Computed values

Mo-site Ni in A15 Mo3Pt (substituted fraction x = 1/24) was studied in r²SCAN, where its substitution energy E_sub equals 0.35 eV.

Sn-site Fe in C2Ge3Si3Sn2 (space group C2) (substituted fraction x = 1/6) was studied in DFT-LDA (remark: doubtful: it includes the strain energy of another functional's geometry), where its substitution energy E_sub equals 0.83 eV.

Within r²SCAN+SOC, Si-site As in SSc2Si (space group Cmcm) (substituted fraction x = 1/8) (remark: doubtful: it includes the strain energy of another functional's geometry) is found to have a substitution energy E_sub of -0.42 eV.

Within GGA-PBEsol, B-site Ga (site 1 of 3) in B4Y (space group P4/mbm) (substituted fraction x = 1/32) is found to have a substitution energy E_sub of 4.82 eV.